Crystal; Method; Al–F bond length in the adsorbate [Å]
Al(C2H5)F adsorbed on Al-terminated D023-ZrAl3(110); rev-vdW-DF2; 1.87